r²SCAN+rVV10 run on Ge3TeSe2 [P21/m] finished: elastic stiffness constant C44 = 30.4 GPa, elastic stiffness constant C55 = 15.9 GPa, elastic stiffness constant C66 = 17.9 GPa, elastic stiffness constant C15 = 5.0 GPa, elastic stiffness constant C25 = -7.7 GPa, elastic stiffness constant C35 = -0.9 GPa
r²SCAN+rVV10 run on NH4Li(NH3)4PNH2S3·NH3 [P-1] finished: elastic stiffness constant C11 = 28.0 GPa, elastic stiffness constant C12 = 7.2 GPa, elastic stiffness constant C13 = 10.6 GPa, elastic stiffness constant C22 = 22.7 GPa, elastic stiffness constant C23 = 10.1 GPa, elastic stiffness constant C33 = 32.9 GPa
r2SCAN meta-GGA run on Hf2RuSi2 [No. 127] finished: elastic stiffness constant C11 = 290 GPa, elastic stiffness constant C12 = 186 GPa, elastic stiffness constant C13 = 120 GPa, elastic stiffness constant C33 = 283 GPa, elastic stiffness constant C44 = 125 GPa, elastic stiffness constant C66 = 131 GPa
r2SCAN meta-GGA run on MoTe2O7 [No. 14] finished: elastic stiffness constant C44 = 42.4 GPa, elastic stiffness constant C55 = 31.9 GPa, elastic stiffness constant C66 = 18.8 GPa, elastic stiffness constant C15 = 7.0 GPa, elastic stiffness constant C25 = 3.3 GPa, elastic stiffness constant C35 = 10.0 GPa
r²SCAN+rVV10 run on Ba2Zn2P3 [No. 12] finished: elastic stiffness constant C11 = 118 GPa, elastic stiffness constant C12 = 27.2 GPa, elastic stiffness constant C13 = 24.7 GPa, elastic stiffness constant C22 = 109 GPa, elastic stiffness constant C23 = 36.7 GPa, elastic stiffness constant C33 = 83.2 GPa
r²SCAN+U run on Sr5Fe4WO15 [No. 12] finished: elastic stiffness constant C11 = 277 GPa, elastic stiffness constant C12 = 106 GPa, elastic stiffness constant C13 = 102 GPa, elastic stiffness constant C22 = 289 GPa, elastic stiffness constant C23 = 87.5 GPa, elastic stiffness constant C33 = 297 GPa
r2SCAN meta-GGA run on Ca4Cu4Si3 [No. 63] finished: elastic stiffness constant C44 = 23.9 GPa, elastic stiffness constant C55 = 52.7 GPa, elastic stiffness constant C66 = 23.8 GPa
r2SCAN meta-GGA run on Sr8AgIn2 [C2/m] finished: elastic stiffness constant C46 = 2.6 GPa
r2SCAN meta-GGA run on CaMgGe [P4/nmm] finished: elastic stiffness constant C11 = 113 GPa, elastic stiffness constant C12 = 7.2 GPa, elastic stiffness constant C13 = 29.7 GPa, elastic stiffness constant C33 = 91.1 GPa, elastic stiffness constant C44 = 39.4 GPa, elastic stiffness constant C66 = 36.1 GPa
r²SCAN+rVV10 run on CuHg2AlTe4 [Pmn21] finished: elastic stiffness constant C44 = 15.3 GPa, elastic stiffness constant C55 = 15.1 GPa, elastic stiffness constant C66 = 16.6 GPa
r2SCAN meta-GGA run on Cs2ZrW3O12 [No. 5] finished: elastic stiffness constant C11 = 153 GPa, elastic stiffness constant C12 = 56.1 GPa, elastic stiffness constant C13 = 66.7 GPa, elastic stiffness constant C22 = 133 GPa, elastic stiffness constant C23 = 63.7 GPa, elastic stiffness constant C33 = 180 GPa
r2SCAN meta-GGA run on MgAg4 [No. 87] finished: elastic stiffness constant C16 = -16.4 GPa
r2SCAN meta-GGA run on La2Pt2GeAs [No. 187] finished: elastic stiffness constant C11 = 187 GPa, elastic stiffness constant C12 = 119 GPa, elastic stiffness constant C13 = 66.5 GPa, elastic stiffness constant C33 = 125 GPa, elastic stiffness constant C44 = 38.0 GPa
r2SCAN meta-GGA run on CeCu2Si2 [No. 139] finished: elastic stiffness constant C11 = 215 GPa, elastic stiffness constant C12 = 46.2 GPa, elastic stiffness constant C13 = 75.1 GPa, elastic stiffness constant C33 = 198 GPa, elastic stiffness constant C44 = 90.9 GPa, elastic stiffness constant C66 = 68.0 GPa
r²SCAN+rVV10 run on ordered WTe0.5Se1.5 [No. 187] finished: elastic stiffness constant C11 = 188 GPa, elastic stiffness constant C12 = 37.7 GPa, elastic stiffness constant C13 = 11.2 GPa, elastic stiffness constant C33 = 48.0 GPa, elastic stiffness constant C44 = 16.6 GPa
r2SCAN meta-GGA run on ScZrAu2 [No. 6] finished: elastic stiffness constant C11 = 163 GPa, elastic stiffness constant C12 = 108 GPa, elastic stiffness constant C13 = 73.1 GPa, elastic stiffness constant C22 = 204 GPa, elastic stiffness constant C23 = 103 GPa, elastic stiffness constant C33 = 232 GPa